DFT results

bixbyite Y<sub>2</sub>O<sub>3</sub>, Sb atom occupying an Y lattice site, Y site in a shell of 6 O, mean radius 2.28 Å, charge states +1 and 0 with net moments of 1 μB and 0 μB respectively by HISS (remark: one charge is never the lowest (negative U); such values missed their lab check) => emission FWHM at 0 K for electron capture in charge state +1 0.61 eV
4H-SiC, Cl atom occupying a C lattice site paired with the Si vacancy, hk configuration, C(h) and Si(k) sites, total magnetic moment 1 μ_B for q = 0 and 0 μ_B for q = -1 by HISS (remark: such values missed their lab check) => emission FWHM at 0 K for electron capture in charge state 0 0.45 eV, emission bandwidth at 0 K for hole capture by a center of charge -1 0.43 eV
zincblende GaP (No. 216), interstitial P, spin state with total moment 0 μB for defect charge +1 and 1 μB for defect charge 0, metastable form of the defect at charge 0 by DD-r2SCAN (remark: such values missed their lab check) => emission bandwidth at 0 K for hole capture by a center of charge 0 0.22 eV
wurtzite BeO (No. 186), F atom occupying an O lattice site, spin state with total moment 1 μB for defect charge -2 and 0 μB for defect charge -3, metastable form of the defect at charge -3 by DFT-r2SCAN (remark: one charge is never the lowest (negative U); such values missed their lab check) => emission bandwidth at 0 K for hole capture by a center of charge -3 0.70 eV
monoclinic HfO<sub>2</sub> (No. 14), In atom occupying a Hf lattice site paired with a Nb atom occupying a Hf lattice site, spin-polarized, total moment 0 μB at charge state 0 and 1 μB at charge state -1 by HISS (remark: such values missed their lab check) => emission FWHM at 0 K for electron capture in charge state 0 0.61 eV
ZrSiO4 (I41/amd), N on O's site, net spin 1 μB at charge +2 and 0 μB at charge +1, in a metastable form at charge +1 by HISS (remark: one charge is never the lowest (negative U); the same atoms are lower as another defect; such values missed their lab check) => emission FWHM at 0 K for electron capture in charge state +2 0.68 eV
zincblende GaAs, interstitial Ti, spin-polarized, total moment 2 μB at charge state +2 and 3 μB at charge state +1 by DD-r2SCAN (remark: such values missed their lab check) => emission FWHM at 0 K for electron capture in charge state +2 0.11 eV, emission bandwidth at 0 K for hole capture by a center of charge +1 0.11 eV
alpha-Ge, In substitutional paired with a Ge vacancy, spin-polarized, total moment 1 μB at charge state 0 and 0 μB at charge state -1 by DFT-HSE06 (remark: it has rearranged away from the named sites; a lower electronic state was found; the spin is unsure; depends on the cell's size; such values missed their lab check) => emission FWHM at 0 K for electron capture in charge state 0 0.05 eV, emission bandwidth at 0 K for hole capture by a center of charge -1 0.04 eV